DFT results

formula  symmetry  functional  formation enthalpy [eV per atom]  expt.
CaNb2N2  No. 194  DFT-r2SCAN  -1.11  -
Cu3NiS4  No. 121  DFT-r2SCAN  -0.32  -
KMgVO4  No. 82  DFT-r2SCAN  -2.65  -
Th2Co14Ni3  No. 166  DFT-r2SCAN  -0.05  -
CsGdO2  No. 166  DFT-r2SCAN  -2.81  -
Rb2CrF6  No. 225  r2SCAN+U  -2.98  -
Rb2O  No. 189  DFT-r2SCAN  -1.02  Rb2O (Fm-3m): formation enthalpy -82.9 kcal/mol (298 K)
NbOBr2  C2  r2SCAN+rVV10  -1.78  -
AgMgN  No. 70  r2SCAN+rVV10  -0.24  -
ordered K0.5Li0.5AgS  No. 11  r2SCAN+rVV10  -0.74  -
LuCoZnGa4  Pmm2  DFT-r2SCAN  -0.40  -
Cu7S8  No. 166  DFT-r2SCAN  -0.25  -
Si2H6ClF  Pc  r2SCAN+rVV10  -0.60  -
YCu2As2  No. 139  DFT-r2SCAN  -0.62  -
EuCuO2  R-3m  DFT-r2SCAN  -2.17  -
Na2CdS2  No. 60  DFT-r2SCAN  -1.09  -
MgS  No. 187  r2SCAN+rVV10  -1.64  MgS (Fm-3m): formation enthalpy -333 kJ/mol
Ba3In2S5Cl2  Imm2  r2SCAN+rVV10  -1.88  -
Hg2TeO3  Pma2  r2SCAN+D4  -0.69  -
KCoCrF6  F-43m  r2SCAN+U  -2.85  -
K2Al2O3F2  No. 12  DFT-r2SCAN  -3.12  -
Ti2Nb2As3  No. 199  DFT-PBEsol  -0.77  -
Hg4CdO4  No. 12  r2SCAN+rVV10  -0.57  -
CuCl  Cmme  r2SCAN+rVV10  -0.56  CuCl (F-43m): formation enthalpy -137.2 kJ/mol